Computed values

crystal & symmetry & method & bulk modulus B$_0$ [GPa] \\
\hline
ordered AlAs$_{0.8}$Sb$_{0.2}$ & I$\bar{4}$m2 & DFT (PBEsol) & 68 \\
Cd3HgZn2TeSe5 & Cm & PET-OMat-S (machine-learned potential) & 45 \\
LiBSiS$_4$ & I$\bar{4}$ & SevenNet-l3i5 (machine-learned potential) & 43 \\
HgCdZn$_2$Se$_4$ & Pmm2 & DFT-LDA & 63 \\
TaNi$_2$Al & P4/mmm & HSE06 hybrid DFT & 198 \\
La$_2$PtAgZn$_4$ & Amm2 & DFT (PBEsol) & 86 \\
Cu3Ga2 & C2/m & PET-OMAD-S (machine-learned potential) & 114 \\
CuGeSb & P2$_1$3 & DFT (PBEsol) & 86 \\
HgBe3S2Se2 & Cmm2 & MACE-MPA-0 (machine-learned potential) & 71 \\
RbCdSbBr5Cl & P1 & PET-OMat-S+D3(BJ) (machine-learned potential) & 9 \\
YNiP$_2$ & I$\bar{4}$m2 & HSE06 hybrid DFT & 128 \\
Ca2RhAgN & P4/mmm & DFT (PBEsol) & 83 \\
KNaCd2Bi2 & P4mm & DFT (PBEsol) & 22 \\
Mg$_2$AlB$_6$ & R$\bar{3}$m & PET-OMAD-S (machine-learned potential) & 157 \\
Hf$_2$Zr$_2$CN & Cmmm & DFT (PBEsol) & 186 \\
Ti$_2$WC$_2$Si & P$\bar{6}$m2 & PET-MAD-S 1.6 (machine-learned potential) & 201 \\